We ran DFT-r2SCAN on the V_Be–V_O complex in wurtzite BeO (P63mc, no. 186) (q = 0) (remark: such values missed their lab check, which had only other elements) and found that its initial-state EB(defective) − EB(pristine) for Be 1s, averaged over 2 atoms 2.4 Å from the defect center is 0.65 eV, its ΔEB(Be 1s) w.r.t. perfect bulk (initial-state approx., 1 atom, 2.5 Å from defect center) is 0.56 eV, its ΔEB(Be 1s) w.r.t. perfect bulk (initial-state approx., 1 atom, 2.6 Å from defect center) is -0.32 eV, its initial-state EB(defective) − EB(pristine) for Be 1s, averaged over 4 atoms 2.8 Å from the defect center is -0.57 eV, its initial-state EB(defective) − EB(pristine) for Be 1s, averaged over 2 atoms 3.1 Å from the defect center is -0.64 eV and its initial-state EB(defective) − EB(pristine) for Be 1s, averaged over 2 atoms 3.3 Å from the defect center is -0.71 eV.